DFT results

crystal	space group	theory	frequency of the lowest Γ-point optical mode (negative values denote imaginary frequencies) [1/cm]
TaZnGaSi	I-4m2, tetragonal	HISS	77.34